Computed values

ZrTaO4 [P21/c], (11-1) surface / DFT-r2SCAN / r²SCAN adsorption energy of S -2.27 eV